DFT results

Q: What does r2SCAN+rVV10 give for AgLiKSbSeS3 (space group #1)?
A: The ΔEf is -0.73 eV/atom.

Task: estimate the r2SCAN+U result for a neutral vanadium vacancy in VAl2O4 (space group #91) (V-rich limit).
Answer: formation energy E_f 0.83 eV

Task: estimate the r²SCAN result for ScHf2In2N2 (space group R-3m).
Answer: ΔEf -1.23 eV/atom

Task: estimate the r²SCAN result for a (116)-oriented surface of Ga3Zr (space group #139).
Answer: work function φ 4.23 eV